DFT results

1. Hg5S3Se2 (C2, no. 5): GGA-PBEsol bulk modulus K 56 GPa
2. (100)-oriented Pd4Si surface (P4/nbm, no. 125), film thickness 11.0 Å: r²SCAN surface energy per unit area 1.8 J m⁻²
3. KGeF2Cl (P21/m, no. 11): GGA-PBEsol (remark: without LO-TO splitting) highest optical phonon frequency at Γ 538 cm-1
4. Pb8S4Se3Te (P-1, no. 2), V_Se^× center (site 2 of 2), pure-element reservoirs, 32-atom supercell: GGA-PBEsol energy of formation 2.2 eV
5. ZrSiO4 (I41/amd), Li substituting for Si, 1 in 6: GGA-PBEsol cell spin magnetic moment 3 Bohr magnetons, largest local spin magnetic moment μ_spin 0.458 Bohr magnetons
6. Hf5Fe4Pd (P4/mmm, no. 123): r2SCAN+rVV10 density of states within about 0.2 eV of the Fermi energy 0.339 states/eV per atom
7. PdNiGe (P4/nmm, no. 129), Mg_Pd center, 1 out of 8: PET-OMat-S (machine-learned potential) substitution energy 0.7 eV
8. WCr (Imma, no. 74): PET-OMat-S (machine-learned potential) formation energy from the elements 0.1 eV per atom
9. Sr2ZnO3 (Pnma, no. 62), S_O center (site 1 of 3), 1 out of 24: HSE (remark: doubtful: it includes the strain energy of another functional's geometry) substitution energy 1.7 eV
10. Cs4CrTe4 (I-42m, no. 121): GGA-PBEsol elastic stiffness constant C13 6.44 GPa, elastic stiffness constant C33 31.89 GPa, elastic stiffness constant C44 2.06 GPa, ν_VRH 0.342, polycrystalline longitudinal sound velocity 2.070 km/s, shear sound speed (polycrystalline) 1.015 km/s
11. CaAg6Ga4 (P-6m2): GGA-PBEsol bulk modulus K 88 GPa
12. Ta2GeO6 (Cc, no. 9): LDA computed largest spacing between adjacent energy levels near the Fermi level 2.268 eV, computed E_LUMO − E_HOMO 2.268 eV